Calculated properties

Compound	System	Theory	Maximum change in C–N bond length upon adsorption [Å]
ZrCp(NMe2)3 adsorbed on bare monoclinic HfO2(-111)	molecularly adsorbed at 0.76 per nm²	r²SCAN+rVV10	0.033